HSE06 run on BeCdGe2As4 (space group I-4) finished: net magnetic moment μ = 0.0 μB/atom
r²SCAN run on Li2MnSnO4 (space group I-4m2) finished: net magnetic moment μ = 0.0 μB/atom
r²SCAN run on BaLaTi2O6 (space group P4/mmm) (remark: the magnetic order is undecided) finished: net magnetic moment μ = 0.0 μB/atom
HSE06 run on Ca4In6O13 (space group Iba2) finished: net magnetic moment μ = 0.0 μB/atom
vdW-DF3-opt2 run on BiInS (space group C2/m) finished: net magnetic moment μ = 0.0 μB/atom
HSE06 run on double perovskite Ba2CaTeO6 finished: net magnetic moment μ = 0.0 μB/atom
r²SCAN+rVV10 run on Sr3Au11 (space group Immm) finished: net magnetic moment μ = 0.0 μB/atom
r²SCAN+rVV10 run on Hg24Zn7TaSe32 (space group I-42m) (remark: the magnetic order is undecided) finished: net magnetic moment μ = 0.0 μB/atom
r²SCAN run on MoAl2 (space group C2/c) finished: net magnetic moment μ = 0.0 μB/atom
HSEsol run on Zn16Be16Te31Se (space group Imm2) finished: net magnetic moment μ = 0.0 μB/atom
r²SCAN+rVV10 run on HgRu15C64O64 (space group C2/m) finished: net magnetic moment μ = 0.0 μB/atom
r²SCAN run on Y2TiO5 (space group Cmc2_1) finished: net magnetic moment μ = 0.0 μB/atom